DFT results

r2SCAN gives ThHg in Pm-3m a net spin moment of 0.0 μB/atom.